Task: estimate the HSE06 result for Co2FeAl (Fm-3m) (-3.6% uniaxial strain along [001], other dimensions held).
Answer: theoretical band gap Eg 0.0 eV

Task: estimate the DD-RSH-CAM result for InGaAlN₃ (Cm) (+1.6% biaxial strain in the (010) plane).
Answer: theoretical band gap Eg 2.4 eV

Q: What does BLYP give for K₂AcSbSe₄ (P2/m) (on the lattice of K2AcSbTe4)?
A: The theoretical band gap Eg is 1.0 eV.

Task: estimate the HSE06 result for ordered Al₀.₅In₀.₅GaNAs (Pm).
Answer: theoretical band gap Eg 0.5 eV

Task: estimate the HSE06 result for Zn₃Se₂Te (P3m1).
Answer: theoretical band gap Eg 1.5 eV

Task: estimate the PBEsol+D3(BJ) result for In₅As₃S₂O (Pmm2).
Answer: theoretical band gap Eg 0.3 eV

Task: estimate the DD-r2SCANH+SOC result for IrSeF (R3m).
Answer: theoretical band gap Eg 2.1 eV

Task: estimate the DD-RSH-CAM result for SbVO₄ (I4₁/amd).
Answer: theoretical band gap Eg 2.9 eV